First-principles data

InRu₃Co (Cm)
functional: r²SCAN
heat of formation: 0.2 eV atom⁻¹

BaLaH5 (I41md)
functional: r²SCAN
heat of formation: -0.6 eV atom⁻¹

Zn₃Ni₂Zr (Imm2)
functional: r²SCAN
heat of formation: -0.3 eV atom⁻¹

Zr3AlC4 (Pm-3m)
functional: r²SCAN
heat of formation: -0.5 eV atom⁻¹

zinc-blende ZnS
functional: r2SCAN+rVV10
heat of formation: -1.0 eV atom⁻¹
lab value: formation enthalpy = -203 kJ/mol (β)

CdCu₇Sr₈F₃₂ (Immm)
functional: r2SCAN+U
heat of formation: -3.1 eV atom⁻¹

SnGaMn (P4/nmm)
functional: r²SCAN
heat of formation: -0.1 eV atom⁻¹

Bi6Ti3WO18 (P1)
functional: r²SCAN
heat of formation: -2.1 eV atom⁻¹

CuTaS3 (Pnma)
functional: r2SCAN+rVV10
heat of formation: -0.9 eV atom⁻¹

Nd₃Se₄ (I4̄3d)
functional: r2SCAN+rVV10
heat of formation: -2.2 eV atom⁻¹

Ga₂Mg₄Y (Cmmm)
functional: r²SCAN
heat of formation: -0.3 eV atom⁻¹

In₂CaP₂ (P6₃/mmc)
functional: r2SCAN+rVV10
heat of formation: -0.8 eV atom⁻¹

CuInSiTe4 (I-4)
functional: r²SCAN
heat of formation: -0.2 eV atom⁻¹

Zn₂Sr₃Sb₄ (C2/m)
functional: r²SCAN
heat of formation: -0.9 eV atom⁻¹

LiZr4N5 (I4/m)
functional: r²SCAN
heat of formation: -1.8 eV atom⁻¹

Re₂MoTi₃ (Cmmm)
functional: r²SCAN
heat of formation: -0.3 eV atom⁻¹